{"compound": "an adlayer of TiCp on Si-terminated C49-TiSi2(021) (axes a < c < b)", "system": "1.9 nm² cell", "method": "optB88-vdW//rev-vdW-DF2", "remark": "not checked against measurements; a forced packing, past saturation; the program warned about an electronic state", "integral formation energy per adsorbate at 4.7 nm⁻², Ti(s)/CH4(g)/H2(g) references [eV]": 4.15}
{"compound": "surface-bound HCOO on the (0001) facet of ruthenium", "system": "surface cell area 1.02 nm²", "method": "RPBE//rev-vdW-DF2", "average formation energy per adsorbate at a coverage of 1.0 nm⁻², relative to gas-phase H2O, CH4 and H2 [eV]": 1.57, "average formation energy per adsorbate at a coverage of 4.9 nm⁻², relative to gas-phase H2O, CH4 and H2 [eV]": 1.60, "average formation energy per adsorbate at a coverage of 5.9 nm⁻², relative to gas-phase H2O, CH4 and H2 [eV]": 1.62, "average formation energy per adsorbate at a coverage of 6.9 nm⁻², relative to gas-phase H2O, CH4 and H2 [eV]": 1.65, "average formation energy per adsorbate at a coverage of 7.9 nm⁻², relative to gas-phase H2O, CH4 and H2 [eV]": 1.73, "average formation energy per adsorbate at a coverage of 8.8 nm⁻², relative to gas-phase H2O, CH4 and H2 [eV]": 2.07}
{"compound": "CN adlayer/MoSi2(10-11) (hexagonal phase, Si-terminated)", "system": "surface cell area 1.07 nm²", "method": "r2SCAN+rVV10//rev-vdW-DF2", "remark": "not checked against measurements; the surface itself rearranges; at best metastable in rev-vdW-DF2; may be too high, as it was run without spin; may be far too high, as forms that rebuild the surface were set aside", "average formation energy per adsorbate at a coverage of 13.1 nm⁻², relative to gas-phase CH4, NH3 and H2 [eV]": 2.95, "average formation energy per adsorbate at a coverage of 15.0 nm⁻², relative to gas-phase CH4, NH3 and H2 [eV]": 3.39}
{"compound": "Co(0001) surface covered with Me-amd ligands", "system": "1.33 nm² cell, Me-amd: N,N'-dimethylacetamidinate", "method": "optB88-vdW//rev-vdW-DF2", "remark": "not checked against measurements", "average formation energy per adsorbate at a coverage of 0.8 nm⁻², relative to gas-phase CH4, NH3 and H2 [eV]": 3.00, "average formation energy per adsorbate at a coverage of 1.5 nm⁻², relative to gas-phase CH4, NH3 and H2 [eV]": 3.06, "average formation energy per adsorbate at a coverage of 2.3 nm⁻², relative to gas-phase CH4, NH3 and H2 [eV]": 3.10, "average formation energy per adsorbate at a coverage of 3.0 nm⁻², relative to gas-phase CH4, NH3 and H2 [eV]": 3.09, "average formation energy per adsorbate at a coverage of 3.8 nm⁻², relative to gas-phase CH4, NH3 and H2 [eV]": 3.33}
{"compound": "an adlayer of Al(CH3) on W(110)", "system": "1.14 nm² cell", "method": "optB88-vdW//rev-vdW-DF2", "remark": "not checked against measurements; lies above a mixture of thinner and denser layers in rev-vdW-DF2", "integral formation energy per adsorbate at 3.5 nm⁻², Al(s)/CH4(g)/H2(g) references [eV]": -1.03}
{"compound": "OH-covered Si-terminated ZrSi2(021) (c < a < b setting)", "system": "surface cell area 0.92 nm²", "method": "RPBE//rev-vdW-DF2", "remark": "not checked against measurements; the surface itself rearranges; at best metastable in rev-vdW-DF2", "integral formation energy per adsorbate at 13.1 nm⁻², H2O(g)/H2(g) references [eV]": -0.75}
{"compound": "surface-bound CH on the (211) facet of iridium", "system": "surface cell area 1.09 nm²", "method": "r2SCAN+rVV10//rev-vdW-DF2", "remark": "lies above a mixture of thinner and denser layers in rev-vdW-DF2", "integral formation energy per adsorbate at 13.7 nm⁻², CH4(g)/H2(g) references [eV]": 1.19}
{"compound": "atomic F adlayer on Si-terminated Mo5Si3(110)", "system": "surface cell area 1.01 nm²", "method": "r2SCAN+rVV10//rev-vdW-DF2", "remark": "not checked against measurements; the surface itself rearranges; may be far too high, as forms that rebuild the surface were set aside", "ΔEf per adsorbate at 16.9 nm^-2 vs. F2(g), mean [eV]": -3.72}
{"compound": "surface-bound N(CH3)2 on the (111) facet of molybdenum", "system": "surface cell area 1.2 nm²", "method": "r2SCAN+rVV10//rev-vdW-DF2", "remark": "a forced packing, past saturation", "average formation energy per adsorbate at a coverage of 6.7 nm⁻², relative to gas-phase CH4, NH3 and H2 [eV]": 1.52, "average formation energy per adsorbate at a coverage of 7.5 nm⁻², relative to gas-phase CH4, NH3 and H2 [eV]": 2.05}
{"compound": "atomic N adlayer on Si-terminated TaSi2(10-12)", "system": "surface cell area 1.53 nm²", "method": "optB88-vdW//rev-vdW-DF2", "remark": "not checked against measurements; the surface itself rearranges", "ΔEf per adsorbate at 3.9 nm^-2 vs. N2(g), mean [eV]": -1.25, "ΔEf per adsorbate at 5.9 nm^-2 vs. N2(g), mean [eV]": -1.13, "ΔEf per adsorbate at 7.9 nm^-2 vs. N2(g), mean [eV]": -1.10, "ΔEf per adsorbate at 9.8 nm^-2 vs. N2(g), mean [eV]": -1.02, "ΔEf per adsorbate at 15.7 nm^-2 vs. N2(g), mean [eV]": -0.90}
{"compound": "OH adlayer on the N-terminated ε-TaN(10-11) surface", "system": "surface cell area 1.12 nm²", "method": "optB88-vdW//rev-vdW-DF2", "remark": "not checked against measurements; the surface itself rearranges; at best metastable in rev-vdW-DF2; a forced packing, past saturation", "integral formation energy per adsorbate at 14.3 nm⁻², H2O(g)/H2(g) references [eV]": -0.97}
{"compound": "CH overlayer on CoAl(110) with both Al and Co exposed", "system": "surface cell area 0.91 nm²", "method": "rev-vdW-DF2", "remark": "not checked against measurements; the program warned about an electronic state", "integral formation energy per adsorbate at 6.6 nm⁻², CH4(g)/H2(g) references [eV]": 1.02, "integral formation energy per adsorbate at 8.8 nm⁻², CH4(g)/H2(g) references [eV]": 1.20, "integral formation energy per adsorbate at 11.0 nm⁻², CH4(g)/H2(g) references [eV]": 1.54}
{"compound": "SiH3 adlayer on Si-terminated CoSi2(111)", "system": "surface cell area 1.12 nm²", "method": "r2SCAN+rVV10//rev-vdW-DF2", "remark": "not checked against measurements", "integral formation energy per adsorbate at 0.9 nm⁻², SiH4(g)/H2(g) references [eV]": -1.02, "integral formation energy per adsorbate at 1.8 nm⁻², SiH4(g)/H2(g) references [eV]": -1.04, "integral formation energy per adsorbate at 2.7 nm⁻², SiH4(g)/H2(g) references [eV]": -1.03, "integral formation energy per adsorbate at 3.6 nm⁻², SiH4(g)/H2(g) references [eV]": -1.01, "integral formation energy per adsorbate at 4.5 nm⁻², SiH4(g)/H2(g) references [eV]": -0.99, "integral formation energy per adsorbate at 5.4 nm⁻², SiH4(g)/H2(g) references [eV]": -0.94}
{"compound": "adlayer of atomic Si on Si-terminated HfSi(210) (axes b < c < a)", "system": "surface cell area 1.07 nm²", "method": "r2SCAN+rVV10//rev-vdW-DF2", "remark": "not checked against measurements", "integral formation energy per adsorbate at 0.9 nm⁻², SiH4(g)/H2(g) references [eV]": 0.00, "integral formation energy per adsorbate at 15.0 nm⁻², SiH4(g)/H2(g) references [eV]": -0.23, "integral formation energy per adsorbate at 16.8 nm⁻², SiH4(g)/H2(g) references [eV]": -0.09, "integral formation energy per adsorbate at 18.7 nm⁻², SiH4(g)/H2(g) references [eV]": 0.05}
{"compound": "NH2 overlayer on IrAl(110) with both Al and Ir exposed", "system": "surface cell area 1.02 nm²", "method": "rev-vdW-DF2", "remark": "not checked against measurements; the surface itself rearranges", "integral formation energy per adsorbate at 11.7 nm⁻², NH3(g)/H2(g) references [eV]": -0.10, "integral formation energy per adsorbate at 13.7 nm⁻², NH3(g)/H2(g) references [eV]": 0.05, "integral formation energy per adsorbate at 15.6 nm⁻², NH3(g)/H2(g) references [eV]": 0.17}
{"compound": "layer of I adatoms on NiSi(010) with Ni/Si termination (lattice constants b < a < c)", "system": "surface cell area 1.16 nm²", "method": "RPBE//rev-vdW-DF2", "remark": "not checked against measurements", "ΔEf per adsorbate at 0.9 nm^-2 vs. I2(g), mean [eV]": -1.11, "ΔEf per adsorbate at 1.7 nm^-2 vs. I2(g), mean [eV]": -1.09, "ΔEf per adsorbate at 2.6 nm^-2 vs. I2(g), mean [eV]": -1.10, "ΔEf per adsorbate at 3.5 nm^-2 vs. I2(g), mean [eV]": -1.08, "ΔEf per adsorbate at 4.3 nm^-2 vs. I2(g), mean [eV]": -1.07, "ΔEf per adsorbate at 5.2 nm^-2 vs. I2(g), mean [eV]": -1.01}